Calculated properties

Q: What does optB88-vdW give for the Cs₂PdHgCl₆(100) surface [#139] (slab thickness = 7.4 Å)?
A: The CBM depth below vacuum is 4.32 eV.

Q: What does MACE-MPA-0 (machine-learned potential) give for the U₂CrN₃(010) surface [#71] (slab thickness = 7.4 Å)?
A: The γ_surf is 1.96 J/m^2.